1. ScVO3 (R-3, #148): DFT (r2SCAN) density 4.40 g/cm^3, energy relative to competing phases 57 meV per atom, crystal binding energy relative to isolated atoms 6.64 eV atom⁻¹
2. Hf3TiN5 (C2/m, #12): DFT (r2SCAN) formation enthalpy -1.75 eV atom⁻¹